DFT results

[r2SCAN ΔSCF on HSE06 geometries] Al2O3 on arsenic-terminated (001) In0.5Ga0.5As, Al atom (bonded to 1 F at 1.71 Å and 4 O at 1.82 to 2.05 Å; bonded to the added F; 2.2 Å into the amorphous Al2O3 from the interface) at an As dangling bond (backed by one As, one Ga and one In) with added F (charge -1; spin moment 1 μB; 0.2 Å into the In0.5Ga0.5As from the interface) in a stack (remark: atoms' shifts narrowly missed their lab check; one small model of the interface; the alloy is an ordered stand-in; the mean of any spin-split line; the passivant doesn't stay bonded at the defect; the defect has rebonded away from its first site; the frozen core made Al's shifts 12% off in test molecules): Al 2p CLS vs. mean BE inside defect-free a-Al2O3 = -0.88 eV
[r2SCAN ΔSCF] rhombohedral LaAlO3 (R-3c), vacancy of O next to interstitial H, charge +1, atom: Al with 5 O at 1.83 to 1.88 Å, 2.0 Å from the defect (remark: such values missed their lab check, which had only other elements; the H fills the vacancy): Al 2p binding energy shift with respect to the pristine bulk = 0.16 eV, initial-state contribution to the Al 2p core-level shift relative to the perfect crystal = 0.25 eV, final-state contribution to the Al 2p core-level shift relative to the perfect crystal = -0.09 eV